At the r2SCAN + spin-orbit coupling level, rhombohedral BaCaAsI (R3m, no. 160) shows a valence spin splitting of 0.00 meV, a conduction spin splitting of 0.00 meV and a conduction spin splitting coefficient α of 0.05 eV Å. According to r2SCAN + spin-orbit coupling, beta-NaFeO2-type lithium gallium sulfide has a valence spin splitting of 0.00 meV, a valence spin splitting coefficient α of 0.05 eV Å and a conduction spin splitting of 0.00 meV. According to r2SCAN + spin-orbit coupling, hexagonal La3(TeO6)(BO3) (P6_3, no. 173) has a valence spin splitting of 1 meV and a conduction spin splitting of 0.00 meV. According to r2SCAN + spin-orbit coupling, orthorhombic Rb2LiPbBr5 (Cmc2_1, no. 36) has a valence spin splitting of 19 meV, a conduction spin splitting of 6 meV and a conduction spin splitting coefficient α of 0.12 eV Å. According to r2SCAN + spin-orbit coupling, C12H12Cl6Cu2Zr (P21/m) has a valence spin splitting of 0.00 meV, a valence spin splitting coefficient α of 0.00 eV Å, a conduction spin splitting of 0.00 meV and a conduction spin splitting coefficient α of 0.00 eV Å. According to r2SCAN + spin-orbit coupling, tetragonal Rb2PoBr6 (I4/m, no. 87) has a valence spin splitting of 0.00 meV, a valence spin splitting coefficient α of 0.00 eV Å, a conduction spin splitting of 0.00 meV and a conduction spin splitting coefficient α of 0.00 eV Å. At the r2SCAN + spin-orbit coupling level, tetragonal BaAu2Br8 (I422, no. 97) shows a valence spin splitting of 10 meV, a valence spin splitting coefficient α of 0.13 eV Å and a conduction spin splitting of 0.00 meV. At the r2SCAN + spin-orbit coupling level, monoclinic Na2Ca4ZrNbSi4O17F (P2_1, no. 4) shows a valence spin splitting of 0.00 meV and a conduction spin splitting of 5 meV. According to r2SCAN + spin-orbit coupling, triclinic C15H13ClN2O3 (P-1, no. 2) has a valence spin splitting of 0.00 meV, a valence spin splitting coefficient α of 0.00 eV Å, a conduction spin splitting of 0.00 meV and a conduction spin splitting coefficient α of 0.00 eV Å. According to r2SCAN + spin-orbit coupling, triclinic SrC4O4·3H2O (P-1, no. 2) has a valence spin splitting of 0.00 meV, a valence spin splitting coefficient α of 0.00 eV Å, a conduction spin splitting of 0.00 meV and a conduction spin splitting coefficient α of 0.00 eV Å. At the r2SCAN + spin-orbit coupling level, monoclinic AgRh(SO4)2 (C2/m, no. 12) shows a valence spin splitting of 0.00 meV, a valence spin splitting coefficient α of 0.00 eV Å, a conduction spin splitting of 0.00 meV and a conduction spin splitting coefficient α of 0.00 eV Å. At the r2SCAN + spin-orbit coupling level, Ba2InV3O11 (P21/c) shows a valence spin splitting of 0.00 meV, a valence spin splitting coefficient α of 0.00 eV Å, a conduction spin splitting of 0.00 meV and a conduction spin splitting coefficient α of 0.00 eV Å. At the r2SCAN + spin-orbit coupling level, monoclinic Ca6PN2Br3 (C2/m, no. 12) shows a valence spin splitting of 0.00 meV, a valence spin splitting coefficient α of 0.00 eV Å, a conduction spin splitting of 0.00 meV and a conduction spin splitting coefficient α of 0.00 eV Å. According to r2SCAN + spin-orbit coupling, triclinic strontium selenite (P1, no. 1) has a valence spin splitting of 3 meV and a conduction spin splitting of 0.00 meV. At the r2SCAN + spin-orbit coupling level, cubic In3Sb5O12 (I-43m, no. 217) shows a valence spin splitting of 1 meV and a conduction spin splitting of 0.00 meV. According to r2SCAN + spin-orbit coupling, triclinic Bi6MgO4(AsO4)4 (P-1, no. 2) has a valence spin splitting of 0.00 meV, a valence spin splitting coefficient α of 0.00 eV Å, a conduction spin splitting of 0.00 meV and a conduction spin splitting coefficient α of 0.00 eV Å. According to r2SCAN + spin-orbit coupling, monoclinic Ba2CuGaS4 (P2_1/m, no. 11) has a valence spin splitting of 0.00 meV, a valence spin splitting coefficient α of 0.00 eV Å, a conduction spin splitting of 0.00 meV and a conduction spin splitting coefficient α of 0.00 eV Å. According to r2SCAN + spin-orbit coupling, rhombohedral magnesium aluminum oxide (R3m, no. 160) has a valence spin splitting of 0.00 meV and a conduction spin splitting of 0.00 meV. According to r2SCAN + spin-orbit coupling, orthorhombic YAgS2 (Pnma, no. 62) has a valence spin splitting of 0.00 meV, a valence spin splitting coefficient α of 0.00 eV Å, a conduction spin splitting of 0.00 meV and a conduction spin splitting coefficient α of 0.00 eV Å. According to r2SCAN + spin-orbit coupling, BaTi6O13 (P-1) has a valence spin splitting of 0.00 meV, a valence spin splitting coefficient α of 0.00 eV Å, a conduction spin splitting of 0.00 meV and a conduction spin splitting coefficient α of 0.00 eV Å. According to r2SCAN + spin-orbit coupling, monoclinic Cs2KTlF6 (C2/m, no. 12) has a valence spin splitting of 0.00 meV, a valence spin splitting coefficient α of 0.00 eV Å, a conduction spin splitting of 0.00 meV and a conduction spin splitting coefficient α of 0.00 eV Å. At the r2SCAN + spin-orbit coupling level, C14H18ClNO2 (P-1) shows a valence spin splitting of 0.00 meV, a valence spin splitting coefficient α of 0.00 eV Å, a conduction spin splitting of 0.00 meV and a conduction spin splitting coefficient α of 0.00 eV Å. According to r2SCAN + spin-orbit coupling, triclinic C18H15Cl6NO5 (P1, no. 1) has a valence spin splitting of 0.00 meV and a conduction spin splitting of 0.00 meV. At the r2SCAN + spin-orbit coupling level, cubic Fr2AgScCl6 (Fm-3m, no. 225) shows a valence spin splitting of 0.00 meV, a valence spin splitting coefficient α of 0.00 eV Å, a conduction spin splitting of 0.00 meV and a conduction spin splitting coefficient α of 0.00 eV Å.